DFT results

PET-OMat-S (machine-learned potential) gives LaCrGe3 (P63/mmc) (-1.5% biaxial strain in the (11-20) plane) a strain energy E$_s$ of 5.114 meV/atom and a mean biaxial stress (tension positive) of -2.929 GPa.

SevenNet-l3i5 (machine-learned potential) predicts that ordered In$_{0.5}$Ga$_{0.5}$N (P3m1, No. 156) (-1% isotropic strain within the (0001) plane) has a strain energy E$_s$ of 2.525 meV/atom and a mean biaxial stress (tension positive) of -2.959 GPa.

MACE-MPA-0 (machine-learned potential) gives AlGa$_3$In$_2$N$_6$ (Cm, No. 8) (+0.75% isotropic strain within the (100) plane) a V/N of 13.0 A^3/atom.

DFT (PBE) gives SrYIr4C4 (F222) a density of states N(E) averaged over approximately E$_F$ ± 0.2 eV of 0.436 states/eV per atom.

PET-OMat-S (machine-learned potential) gives CCrNZr (R3m, No. 160) (remark: not the ground state) an isotropic shear modulus μ (Hill approximation) of 134.2 GPa, an aggregate Young's modulus Y (VRH) of 337.3 GPa, a c$_{11}$ of 425.9 GPa, a c$_{12}$ of 150.2 GPa, a c$_{13}$ of 142.3 GPa and a c$_{33}$ of 367.9 GPa.

PET-OMat-S (machine-learned potential) gives ordered W$_{0.5}$Mo$_{0.5}$Si$_2$ (P2, No. 3) ((001) biaxial strain, ε$_∥$ = +3%, ε$_⊥$ = 0) a strain energy E$_s$ of 31.43 meV/atom and a mean biaxial stress (tension positive) of 11.37 GPa.

DFT (PBE) predicts that ZrVCoSi2 (I-4m2) has a density of states N(E) averaged over approximately E$_F$ ± 0.2 eV of 0.693 states/eV per atom, a near-E$_F$ spin polarization of 6.79 % and a maximum spin magnetic moment on a single atom of 0.869 μ_B.

DFT (PBE) predicts that ordered PbZr$_{0.5}$Hf$_{0.5}$O$_3$ (R3m, No. 160) has a calculated minimum direct band gap of 3.065 eV.

PBE+U gives CrMgNiO$_4$ (Pmmn, No. 59) a maximum spin magnetic moment on a single atom of 2.840 μ_B.

HSE06@PBE gives ordered MgSe$_{0.25}$Te$_{0.75}$ (P3m1, No. 156) (+0.75% isotropic strain within the (0001) plane) a calculated energy gap of 2.71 eV.

DFT (PBE) predicts that Al$_3$Ir (P6$_3$/mmc, No. 194) has an a-axis lattice constant of 4.297 Å, a c-axis lattice parameter of 7.793 Å, a crystal density of 7.280 g/cm^3 and an avg. NN distance r$_{NN}$ of 2.523 Å. In experiments on Al3Ir (P63/mmc), c = 7.756 Å (Na3As type).

SCAN gives ordered Ca$_3$Si$_{0.5}$Ge$_{0.5}$N (Fm-3m, No. 225) a density of states N(E) averaged over approximately E$_F$ ± 0.2 eV of 0.768 states/eV per atom.